We ran PBEsol ΔSCF on r2SCAN geometries on a Ti atom (bonded to 3 N at 2.00 to 2.14 Å and 3 O at 2.03 to 2.17 Å; bonded to the added O; in the electrode's outer plane) at interstitial O (0.9 Å outside the electrode's outer plane) in a stack of TiN(111)/monoclinic HfO2(001)/TiN(111) capacitor (remark: atoms' shifts narrowly missed their lab check; one small model of the interface) and found that its ΔBE (Ti 2p, same atom, with defect minus without) is 0.34 eV, its initial-state term of ΔEB(Ti 2p) relative to the same atom in the defect-free model is 0.44 eV and its Ti 2p ΔBE, final-state part (with defect minus without, same atom) is -0.10 eV. We ran PBEsol ΔSCF on r2SCAN geometries on a Ti atom (bonded to 1 O at 2.02 Å and 4 N at 2.04 to 2.17 Å; 2.2 Å from the defect's centre; in the electrode's outer plane against the amorphous HfO2) at an N vacancy (in the electrode's outer plane against the amorphous HfO2) in a stack of amorphous HfO2/amorphous SiO2 stack sandwiched between TiN(001) electrodes with 1.7 additional oxygen atoms/nm² (remark: atoms' shifts narrowly missed their lab check; one small model of the interface; the stack has a lower, rebuilt form) and found that its ΔBE (Ti 2p, same atom, with defect minus without) is -0.30 eV, its initial-state term of ΔEB(Ti 2p) relative to the same atom in the defect-free model is -0.30 eV and its Ti 2p ΔBE, final-state part (with defect minus without, same atom) is 0.00 eV. We ran PBEsol ΔSCF on r2SCAN geometries on Ti on Si's site next to a vacancy of N in beta-Si3N4 (P63/m) (charge +3, on the N site with 3 Si at 1.73 Å, atom: Ti with 4 N at 1.85 to 2.27 Å, part of the defect) (remark: such values missed their lab check, which had only other elements; less sure, as charge may have moved towards the hole) and found that its Ti 2p BE shift referenced to the titanium-on-silicon defect with charge 0 is 1.75 eV. We ran HSE06 ΔSCF on r2SCAN geometries on N on O's site next to Ti on In's site in bixbyite In2O3 (Ia-3) (charge +2, on the In site with 6 O at 2.13 to 2.23 Å, atom: Ti with 1 N at 1.93 Å and 5 O at 1.98 to 2.06 Å, part of the defect) (remark: such values missed their lab check, which had only other elements) and found that its Ti 2p BE shift referenced to the titanium-on-indium defect with charge +1 is -0.44 eV. We ran r2SCAN ΔSCF on a Ti atom (bonded to 3 N at 2.00 to 2.18 Å, 3 O at 2.17 to 2.66 Å and 1 F at 2.41 Å; bonded to the added F; in the electrode's outer plane that the polarization points towards) at interstitial F (1.6 Å into the electrode from the electrode's outer plane that the polarization points towards) in a stack of orthorhombic Hf0.5Zr0.5O2 capacitor with TiN(111) electrodes and an excess of 5.6 oxygen atoms per nm² (remark: atoms' shifts narrowly missed their lab check; one small model of the interface; the oxide has a head-to-head domain wall; includes a wider rearrangement of the stack; atoms move off their sites; the defect has rebonded away from its first site) and found that its ΔBE (Ti 2p, same atom, with defect minus without) is 0.15 eV. We ran r2SCAN ΔSCF on a Ti substitutional on Hf complexed with a N substitutional on O in baddeleyite-type HfO2 (charge +3, on the O site with 3 Hf at 2.04 to 2.14 Å, atom: Ti with 6 O at 1.91 to 2.51 Å and 1 N at 1.99 Å, part of the defect) (remark: such values missed their lab check, which had only other elements) and found that its Ti 2p BE shift referenced to the titanium-on-hafnium defect with charge 0 is 0.12 eV, its initial-state contribution to the Ti 2p core-level shift relative to substitutional Ti on the Hf site in charge state 0 is 0.02 eV and its final-state contribution to the Ti 2p core-level shift relative to Ti on the Hf site in charge state 0 is 0.10 eV. We ran HSE06 ΔSCF on r2SCAN geometries on F on O's site next to Ti on Hf's site in HfSiO4 (I41/amd) (charge +1, atom: Ti with 7 O at 1.94 to 2.27 Å, part of the defect) (remark: such values missed their lab check, which had only other elements) and found that its Ti 2p BE shift referenced to the titanium-on-hafnium defect with charge 0 is 0.48 eV. We ran r2SCAN ΔSCF on an Ag substitutional on Ti in tetragonal TiSrO3 (charge -3, atom: Ti with 6 O at 1.78 to 2.05 Å, 3.9 Å from the defect) (remark: such values missed their lab check, which had only other elements; less sure, as charge may have moved towards the hole) and found that its Ti 2p core-level binding energy shift from the defect-free crystal is -0.75 eV and its final-state contribution to the Ti 2p core-level shift relative to the perfect crystal is -0.14 eV. We ran PBEsol ΔSCF on r2SCAN geometries on a Zr substitutional on Al complexed with a Ti substitutional on Al in wurtzite AlN (charge -2, atom: Ti with 4 N at 2.05 to 2.10 Å and 1 Zr at 2.60 Å, part of the defect) (remark: such values missed their lab check, which had only other elements; less sure, as charge may have moved towards the hole) and found that its Ti 2p BE shift referenced to the titanium-on-aluminum defect with charge +1 is -4.75 eV. When a Ti atom (bonded to 1 O at 1.97 Å and 5 N at 2.10 to 2.15 Å; 2.0 Å from the defect's centre; in the electrode's outer plane) at an O vacancy (2.0 Å into the amorphous ZrO2 from the electrode's outer plane) in a stack of amorphous ZrO2 sandwiched between TiN(001) electrodes with 5.2 additional O atoms/nm² is calculated with PBEsol ΔSCF on r2SCAN geometries (remark: atoms' shifts narrowly missed their lab check; one small model of the interface; includes a wider rearrangement of the stack; atoms move off their sites; the defect has rebonded away from its first site), the ΔBE (Ti 2p, same atom, with defect minus without) is -0.13 eV, the initial-state term of ΔEB(Ti 2p) relative to the same atom in the defect-free model is -0.17 eV and the Ti 2p ΔBE, final-state part (with defect minus without, same atom) is 0.04 eV.